Calculated properties

## GaZn₂AlNi₃ (#12), (010) in-plane biaxial strain of -0.8%
PET-OMAD-S (machine-learned potential) results
E(ε) − E(0): 1.412 meV/atom
mean biaxial stress (tension positive): -2.233 GPa